Crystal, Symmetry, System, Functional, Remark, Result, experiment
monoclinic Nb1 W2, "C2/m, #12", -, GGA-PBEsol, -, density of states within about 0.2 eV of the Fermi energy 0.455 states/eV per atom, -
Na2Ag3Br5, C2/m, -, HSE, -, calculated electronic band gap 2.81 eV, -
LaScCu2Ga2, P-3m1, at 3 GPa, r²SCAN, -, lowest zone-centre optic mode frequency (negative when imaginary) 80.62 1/cm, -
tetragonal ordered Mg0.4Zn0.6S, "I-4m2, #119", -, PET-OMAD-S (machine-learned potential), -, V/N 20.5 Å3/atom, -
tetragonal Ga1 Li2 S4 Tl1, "I-4, #82", -, r2SCAN+D4, -, effective mass of electrons 0.38 m₀, -
tetragonal La2 Sc1, "I4/mmm, #139", -, HSE, doubtful, mean magnitude of the group velocity on the Fermi surface 3.547 10⁵ m/s, -
orthorhombic ordered PbSnSeTe0.5S0.5, "Pmm2, #25", -, r²SCAN, -, theoretical density 6.855 g/cm³; average distance from each atom to its closest neighbor 2.929 Å; lattice constant a 4.322 Å; lattice parameter b 6.184 Å; unit-cell parameter c 8.787 Å; mean Te–neighbor distance (6 nearest neighbors) 3.147 Å, -
Y3PdAg2, P4/mmm, at 1.5 GPa, rev-vdW-DF2, -, density of states within about 0.2 eV of the Fermi energy 0.726 states/eV per atom, -
orthorhombic Ir3 Mg1, "Imm2, #44", -, GGA-PBEsol, -, formation enthalpy -0.22 eV per atom, -
tetragonal Pt2 Sb1 Ti2 Tl1, "I-42d, #122", -, GGA-PBEsol, -, calculated electronic band gap 0.72 eV, -
RuPt2AgAl2, P-4m2, -, optB86b-vdW, -, V/N 17.6 Å3/atom, -
Hf2PtS5Se, P3m1, +1% uniaxial strain along [1-100], rVV10, -, strain energy per atom 0.907 meV atom⁻¹; axial stress under uniaxial loading (tensile positive) 1.320 GPa, -
orthorhombic Ag1 Pd1 Ti4, "Cmmm, #65", -, r2SCAN+rVV10, -, V/N 16.4 Å3/atom, -
IrRh2Al3, Cmmm, -, HSE, -, V/N 13.2 Å3/atom, -
SiC, Pnnm, -, GGA-PBEsol, -, lowest zone-centre optic mode frequency (negative when imaginary) 190.3 1/cm; orientation-averaged phonon thermal conductivity at 300 K 278.9 W/(m K); Tr(κ_L)/3 at 300 K with zero isotopic mass variance 305.8 W/(m K), "SiC (4H, P63mc): thermal conductivity = 4.9 W/(cm K) (300 K)"
TiAlO3, R-3, -, r²SCAN, -, lowest zone-centre optic mode frequency (negative when imaginary) -573.8 1/cm, -